Computed values

O4 W1 Zn1 [#13], N-for-O substitution, Wyckoff site 4g, x = 0.24, y = 0.12, z = 0.6; r2SCAN with HSE06 band edges (remark: further charges may be stable); emission width at 300 K (electron capture at charge 0) 0.67 eV